Simulation summary

With DFT-PBEsol, we obtain for Cd₇SSe₅Te [R3m, No. 160] a density of electronic states g(E) within roughly 0.4 eV on either side of the Fermi level of 0.213 states/eV per atom.
Calculations on Ge₆NbTe₈ [R-3, No. 148] with MVS yield a density of electronic states g(E) within roughly 0.4 eV on either side of the Fermi level of 0.471 states/eV per atom.
With hybrid DFT (HSE06), we obtain for CrIr₂Ni₉ [P4/mmm, No. 123] a density of electronic states g(E) within roughly 0.4 eV on either side of the Fermi level of 0.393 states/eV per atom, a spin polarisation near the Fermi level of -30.19 % and a highest spin moment of any atom of 3.426 μB.
Calculations on Co₈Al [I4/mmm, No. 139] (ferromagnetic) with DFT-PBEsol yield a density of electronic states g(E) within roughly 0.4 eV on either side of the Fermi level of 1.078 states/eV per atom, a spin polarisation near the Fermi level of -49.17 % and a highest spin moment of any atom of 1.444 μB.
Calculations on Sc₅Ge₃ [P6₃/mcm, No. 193] (under biaxial strain of -3% in the (0001) plane) with DFT-PBEsol (remark: doubtful: the average over energy may be far from the value at the Fermi level itself, and can even change the other way) yield a density of electronic states g(E) within roughly 0.4 eV on either side of the Fermi level of 0.598 states/eV per atom.
Calculations on TaNb₅P₆ [Amm2, No. 38] (under biaxial strain of -3% in the (100) plane) with DFT-PBEsol yield a density of electronic states g(E) within roughly 0.4 eV on either side of the Fermi level of 0.253 states/eV per atom, an E(ε) − E(0) of 27.40 meV atom⁻¹ and a ⟨σ∥⟩ (tension positive) of -9.554 GPa.
Calculations on Zr₂VNi₄Si₄ [Imm2, No. 44] with SOGGA yield a density of electronic states g(E) within roughly 0.4 eV on either side of the Fermi level of 0.607 states/eV per atom, a spin polarisation near the Fermi level of 13.35 % and a highest spin moment of any atom of 0.769 μB.
Calculations on TiFe₂In [P4/mmm, No. 123] (ferromagnetic alignment) with AM05 yield a density of electronic states g(E) within roughly 0.4 eV on either side of the Fermi level of 1.081 states/eV per atom, a spin polarisation near the Fermi level of -44.11 % and a highest spin moment of any atom of 0.526 μB.